compound; symmetry; system; functional; remark; result
isolated neutral P–Fe atom pair; -; lowest-lying state found, measured from the free-atom dissociation limit; scalar-relativistic LDA; not checked against measurements; "pair potential V(r) at r = 1.1 Å 31.00 eV; pair potential V(r) at r = 1.2 Å 18.26 eV; pair potential V(r) at r = 1.3 Å 9.789 eV; pair potential V(r) at r = 1.4 Å 4.123 eV; pair potential V(r) at r = 1.5 Å 0.530 eV; pair potential V(r) at r = 1.6 Å -1.664 eV"
amorphous multicomponent oxide with In, Ga and Zn cations in a mole ratio of 4:2:3; -; "O atom (of a hydroxyl; neighbours Ga at 1.89 Å (which has 5 O), Zn at 1.93 Å (4 O); H at 0.995 Å; 0.99 Å from the defect) at interstitial H (charge +1; as a hydroxyl; nearest metals Ga at 2.3 Å, Zn at 2.4 Å, Ga at 2.8 Å, In at 3.1 Å and Zn at 3.2 Å)"; DFT-r2SCAN; "such values missed their lab check; a learned potential made the glass; the sign means little, as η is near 1"; "¹⁷O C_Q -5.02 MHz; η (EFG) 0.89"
non-crystalline InGaZnO4; -; "O atom (bonded to 1 In, 1 Ga and 1 Zn; 2.97 Å from the defect) at an O vacancy holding one H (charge -1; as H on metal; the missing O was bonded to 2 Ga and 2 Zn; nearest metals Zn at 2.0 Å, Ga at 2.0 Å, Zn at 2.0 Å, Ga at 2.4 Å and Zn at 3.3 Å)"; DFT-r2SCAN; "such values missed their lab check; a learned potential made the glass; metals trap two of the electrons, and in HSE06 such forms are almost never as stable as charge +1"; "¹⁷O C_Q 4.87 MHz; η (EFG) 0.39"
α-alumina; -; Cu substituting for Al, charge +1, spin 1/2, about C1 symmetry, nucleus: O with 1 Cu at 1.86 Å and 3 Al at 1.90 to 2.05 Å, 1.86 Å from the atom with the most spin; r²SCAN on HSE06 geometries; in a test radical the isotropic part was over 25% off the all-electron value; "¹⁷O isotropic hyperfine coupling constant -4.86 MHz; axial component of the ¹⁷O hyperfine tensor, (A∥ − A_iso)/2 3.91 MHz"
SiH(OH)2–GeH3 in aqueous solution; -; before reaction begins at the bond denoted by the dash; ωB97M-V/SMD//B3LYP-D4; -; "Wiberg index of the scissile Si–Ge bond to the leaving group 0.92; charge of the central Si in Knizia's intrinsic atomic orbital scheme 1.28 e; IAO charge on the leaving Ge 0.14 e; HOMO eigenvalue -9.667 eV; lowest unoccupied molecular orbital (LUMO) energy (state may be diffuse) 0.887 eV"
reaction SiH2OC(CH3)(CHC(CH3)(O))* → SiHOC(CH3)(CHC(CH3)(O))* + H* on Ni/Si-terminated NiSi(010) (axes b < a < c); -; -; harmonic transition-state theory on r²SCAN+rVV10//rev-vdW-DF2; the same calculation in rev-vdW-DF2 missed its lab check on barriers; "log10 of the rate constant of the forward reaction in s⁻¹ at 200 °C 12.3; log10 of the rate constant of the forward reaction in s⁻¹ at 300 °C 12.5; log10 of the rate constant of the forward reaction in s⁻¹ at 400 °C 12.6; common logarithm of the rate constant of the back reaction in s⁻¹ per site, at 300 °C and unit coverages 11.8"
polar orthorhombic (Pca21) ZrO2 with Ga on 6.25% of the cation sites and Nb on 6.25% of the cation sites; -; at zero stress, one Zr28Ga2Nb2O64 SQS realization, spatially uniform switching, roles of polar and spacer layers exchanged; HSE06 on r²SCAN+rVV10 geometries; "not checked against measurements; the band's highest image may be no saddle; may be too low, as this method's own top may lie elsewhere; another path to the same state is lower"; polarisation switching barrier 17.8 meV per formula unit
polar orthorhombic HfO2 (space group 29) with cation-site Nd at 6.25% and compensating O vacancies on 1.56% of the O sublattice; -; biaxially strained (+2%) (111) film, one Hf30Nd2O63 special quasi-random supercell, monodomain state, direction 1 the long axis and direction 3 the polar axis, with P measured from fluorite; DFT-r2SCAN; not checked against measurements; "C44 80 GPa; C55 48 GPa; C66 95 GPa"
zinc-blende ZnSe; F-43m; interstitial Al, in the growth that favours it most, with chemical potentials relative to the elements of -0.07 eV for Al; r²SCAN with HSE06 band edges; "a lower state may be missing; the guest may have taken a host atom's site; not checked against measurements"; formation energy (charge +1, Fermi level at VBM) 1.18 eV
diffusion of the Co self-interstitial along the Σ11 (113)[1-10] symmetric tilt grain boundary in fluorite CoSi2; -; -; DFT-r2SCAN; "not checked against measurements; a path might leave an antisite behind; may depend on the cell's width"; "diffusion barrier along [33-2] 2.96 eV; lowest-direction migration energy relative to bulk -0.54 eV; migration barrier in the easiest direction minus the bulk's, plus the segregation energy -0.32 eV"
OH_ads → H_ads + O_ads on the (111) surface of copper; -; -; r²SCAN+rVV10//rev-vdW-DF2; not checked against measurements; ΔE_rxn (species adsorbed separately) 0.50 eV
adsorbed SiF2 on Si-terminated NiSi2(111); -; -; optB88-vdW//rev-vdW-DF2; the same calculation in rev-vdW-DF2 missed its lab check on binding energies; "adsorption free energy in the harmonic approximation at 200 °C and 10 Pa -0.16 eV; adsorption free energy in the harmonic approximation at 300 °C and 10 Pa 0.09 eV; adsorption free energy in the harmonic approximation at 400 °C and 10 Pa 0.34 eV"
hydroxylated monoclinic ZrO2(-111), with 2.3 terminal OH, 2.3 bridging OH and 2.3 H2O per nm²; -; "band of the rock of OH2 bonded to Zr (mixed with the wag of OH2 bonded to Zr; bend of OH bonded to two Zr; one mode per cell), 1.3 nm² cell"; DFT-PBEsol; not checked against measurements; surface-normal component of the infrared intensity per cell 120 km/mol
gaseous SnMeBr3; -; name: tribromo(methyl)tin; ωB97X-D3(BJ); -; "Sn–C distance 2.107 Å; center-to-ligand Sn-Br separation 2.439 Å; angle between two Sn–Br bonds 107 degrees; angle subtended at Sn by Br and C 112 degrees"
HexSH adsorbed on W(110), with half a layer of O in threefold hollows (2×1); -; coverage 0.88 per nm², reacted: split into C6H13S (on W) and H (on W), 1 S-H bond opened; vdW-DF2; "not checked against measurements; other products may be lower"; reactive adsorption energy from the gas (negative if exothermic) -1.85 eV
gas-phase ion-pair formation e⁻ + AlMe(OSiMe3) → Al(OSiMe3)⁺ + CH3⁻ + e⁻; -; -; CCSD(T)//ωB97X-D3(BJ); not checked against measurements; thermochemical onset at 0 K 9.88 eV
C2H5 adsorbed at the (011) face of PtSi with Si termination (axis convention b < a < c); -; -; optB88-vdW//rev-vdW-DF2; the same calculation in rev-vdW-DF2 missed its lab check; ΔE_form (ref. CH4(g) and H2(g)) 0.01 eV
Cl-atom loss on electron ionization of gaseous Hf(SiH3)Cl3 (products: Hf(SiH3)Cl2⁺ + Cl + 2 e⁻); -; -; B2GP-PLYP-D3(BJ)//ωB97X-D3(BJ); not checked against measurements; thermochemical onset at 0 K 12.73 eV
Ca2Hg; No. 62; crystal structure from r2SCAN, cell edges b, a, c in order of increasing length; HSE06 + Boltzmann transport with a constant mean free path; not checked against measurements; "[ρ(B) − ρ(0)]/ρ(0) (orbital, B ⊥ J, mean of three axes, Bλ = 100 T nm) 3.3 %; [ρ(B) − ρ(0)]/ρ(0) (orbital, B ⊥ J, mean of three axes, Bλ = 1000 T nm) 56 %; relative resistivity change from orbital motion in a longitudinal magnetic field, averaged over three axes at Bℓ = 100 T nm 2.2 %; relative resistivity change from orbital motion in a longitudinal magnetic field, averaged over three axes at Bℓ = 1000 T nm 31 %"
polar orthorhombic ZrO2 (space group 29) with cation-site Y at 6.25% and compensating O vacancies on 1.56% of the O sublattice; -; epitaxially strained to the (001) plane of the polar phase at +2% biaxial strain, in its own lowest-energy orientation, single Zr30Y2O63 SQS; HSE06 on r²SCAN+rVV10 geometries; not checked against measurements; calculated electronic band gap (counting any defect levels) 4.9 eV
(Sc, Sb) co-doped rutile TiO2 with 4 Sc and 4 Sb on Ti sites in 8 formula units; -; lowest arrangement found, stress-free, space group Cmmm, the ideal rutile cell's axes a ≤ b, single domain at 0 K and fixed strain; DFT (LDA); "the same calculation in r2SCAN+rVV10 missed its lab check; undoped rutile TiO2 comes out much too soft"; "ΔD/(ε_0 ΔE) along c between E = ±1 MV/cm 15.0; induced dipole moment per unit volume along c in a 1 MV/cm field 1.24 μC/cm²; energy storage density at 1 MV/cm along c 0.62 J/cm³"
reaction of Si(NHSiH3)(OH)2-NHSiH3 (SiN cluster model) with liquid water to break the Si-N bond; -; competing associative path, not the lowest found, 3 extra explicit waters, pure water; ωB97M-V/SMD//B3LYP-D4; "this method missed its lab check; ωB97M-V's Si-N barriers are far below those from measured etch rates"; Gibbs free energy of activation ΔG‡ at 25 °C for the greatest climb from the reactants or any previously reached minimum 95.6 kJ mol⁻¹
amorphous In-Ga-Zn oxide (In:Ga:Zn = 5:1:6); -; "In atom (bonded to 4 O; to 6 O without the defect; 2.60 Å from the defect) at an O vacancy (charge 0; the missing O was bonded to 4 In; nearest metals In at 1.5 Å, In at 2.1 Å, In at 2.2 Å, In at 2.6 Å and Zn at 3.7 Å)"; DFT-r2SCAN; "such values missed their lab check, which had only other elements; a learned potential made the glass"; "quadrupole coupling constant C_Q of ¹¹⁵In 393 MHz; η (EFG) 0.48"
an extra Au atom in amorphous As2Se3; -; mean over cells' lowest sites; HSE06 on r²SCAN geometries; "not checked against measurements; a learned potential made the glass; the guest binds to a flaw of the glass in some cells"; transition level ε(+/−) measured from the VBM 0.97 eV
amorphous indium gallium oxide with an atomic In:Ga ratio of 1:1; -; "Ga atom (bonded to 4 O; 2.85 Å from the defect) at an O vacancy holding one H (charge +1; as H on metal; the missing O was bonded to 2 In and 1 Ga; nearest metals In at 1.8 Å, In at 2.0 Å, Ga at 2.8 Å, In at 3.6 Å and Ga at 3.7 Å)"; DFT-r2SCAN; "such values missed their lab check; a learned potential made the glass; includes a lasting rearrangement of the glass"; "C_Q(⁷¹Ga) -18.6 MHz; η (EFG) 0.68"
aqueous cleavage of the Si-Si bond of Si(OH)-Si at a corner of a ten-atom cage cut from silicon and capped with H, as on a (111) face (a cluster model of silicon) by water; -; +3 explicit H2O, pure H2O, associative; ωB97M-V/SMD//B3LYP-D4; "this method missed its lab check; the vibrations don't confirm a saddle"; G(TS1) − G(separated reactants) for Si–O bond formation with H transfer at 25 °C 97.0 kJ mol⁻¹
the fcc Rh(111) / L12 Al3Sc(111) junction; -; listed from the bottom up, matched at 13:3 surface cells, strained by up to 1.7%, each crystal's close-packed rows turned from the last one's by 16°; DFT-PBEsol; "the same calculation in r2SCAN missed its lab check; an idealized interface"; work of adhesion of Al3Sc on Rh 4.33 J m-2
glassy Si4O5N2; -; one Ne atom, diffusion bottleneck of a single cell, in an Si7N3O4 ring, centered 2.17 Å from the closest atom of the guest-free glass, closest contact d(Ne–O) = 2.34 Å; r²SCAN on r²SCAN+rVV10 geometries; "not checked against measurements; a learned potential made the glass; the top is approximate, as no saddle converged"; "permeation barrier (highest point on the lowest-barrier path through the glass, relative to the free gas) 0.87 eV; migration barrier from the lowest-energy site to the highest saddle point on the most favorable path through the glass 0.91 eV"
MgO; Fm-3m; in shear on (110) along [001], other stresses relaxed; RPBE; "not checked against measurements; in r2SCAN an instability sets in before the peak"; critical engineering shear strain at the stress peak 31.5 %
interstitial H in amorphous In-Ga-Zn oxide (In:Ga:Zn = 10:1:1); -; charge -1, as a hydroxyl whose O is bonded to In at 2.15 Å, In at 2.27 Å, In at 2.48 Å, with the next O 2.3 Å from H; DFT-r2SCAN; "a learned potential made the glass; this method's wavenumbers just missed their lab check"; "harmonic vibrational frequency of the O-H stretch 3680 cm⁻¹; O–H bond length 0.969 Å; Bader net charge on hydrogen 0.57 e"
m-hafnium oxide; -; Co interstitial, N↑ − N↓ equivalent to 2 μB at q = +1 and 1 μB at q = 0, higher-lying local minimum at q = 0; DFT-r2SCAN; -; "configuration coordinate displacement ΔQ for the +1/0 transition 4.31 amu^½ Å; maximum atomic displacement between charge states +1 and 0 0.42 Å"
Sc-substituted wurtzite AlN (25% cation-site substitution); -; (0001) film, 0% biaxial strain, one Al36Sc12N48 SQS; r²SCAN+rVV10; -; "ECN of Al 4.0; mean bond length of aluminum atoms 1.901 Å; ECN of Sc 4.0; mean bond length of scandium atoms 2.072 Å; ECN of N 3.8; mean bond length of nitrogen atoms 1.930 Å"